LDA predicts that rhombohedral NaH₆TeO₆F [#146] has a theoretical max. energy gap near EF of 3.586 eV and a theoretical occupied-unoccupied gap of 3.586 eV.

r²SCAN gives orthorhombic ordered Ta₀.₆Nb₀.₄N [#38] a DOS within ~0.4 eV of EF of 0.066 states/eV per atom.